HSE gives the complex formed by a F-for-O substitution and a Nb-for-Hf substitution in monoclinic hafnium(IV) oxide (#14) (charge 0, spin 1, on the O site with 3 Hf at a mean 2.08 Å, about C1 symmetry, nucleus: Nb with 6 O at 2.09 to 2.27 Å and 1 F at 2.22 Å, part of the defect and with the most spin) (remark: transition-metal guests' couplings missed their lab check; much of the isotropic part may be the PAW potential's error; the PAW potential put a test molecule's isotropic part far off; the orbital term is left out, and may be large) an A_iso(⁹³Nb) of -278 MHz.